Computed values

compound	space group	functional	lattice constant a [angstrom]	unit cell dimension b [angstrom]	cell length c [angstrom]
ZrTeSe₄	C2/m, No. 12	r2SCAN+D3(BJ)	13.97	3.854	6.816